Within r2SCAN+rVV10, the etch step (*Si)2(*SiH)SiH + HF(g) + H2O(g) → (*Si)(*SiH)SiHF + *SiH + H2O(g) (HF breaking the Si-Si back bond, with H2O as the proton's relay) on (2×1)-reconstructed Si(100) carrying one H on every dimer atom (surface unit cell of 1.18 nm²) is found to have a ΔZPE of activation from the adsorbed state of -0.04 eV, a zero-point correction to the apparent activation barrier, measured from the separated reactants of 0.12 eV, a zero-point correction to the joint adsorption energy of both molecules before they react of 0.15 eV and a change in zero-point energy from the separated reactants to the separated products of 0.03 eV.
Within r2SCAN+rVV10, the reaction O-AlCl2* + OH → O-AlCl(OH)* + Cl (ligand's substitution by a radical; following O-H* + AlCl3 → O-AlCl2* + HCl; the grafted Al is bonded to one O and one OH of the surface) on α-cristobalite SiO₂(101) slab with 4.9 single Si–OH groups per square nanometer of surface (1.63 nm² surface cell) (remark: an electron probably moves on adsorption; the surface has already gained unpaired spins) is found to have a ΔZPE (adsorbed reactants → transition state) of -0.01 eV and a ZPE correction to the pre-reaction adsorption energy of 0.13 eV.
Within r2SCAN+rVV10, the reaction SiH2* → SiH* + H* (decomposition of an adsorbed fragment; the group's H moves to a surface Si atom that is two bonds from its site) bridging the two atoms of one dimer (Si and Si) on otherwise clean Si₀.₅Ge₀.₅(001)(2×1) of an unrelaxed epilayer lattice-locked to silicon, −2.0% biaxial strain (surface cell area 2.36 nm²) (remark: one random arrangement of the alloy) is found to have a ΔE_ZPE of activation of -0.09 eV and a change in zero-point energy on reaction of 0.00 eV.